DFT results

r2SCAN meta-GGA run on NiCu3Be4 in Im-3m finished: mean atomic volume = 9 A^3/atom
r2SCAN meta-GGA run on La3Ir in Pnma finished: mean atomic volume = 32 A^3/atom
r2SCAN meta-GGA run on Rb3KLi2Fe2F12 in R3m finished: mean atomic volume = 14 A^3/atom
HSE06 hybrid DFT run on praseodymium orthoborate (PrBO3) in P-1 finished: mean atomic volume = 13 A^3/atom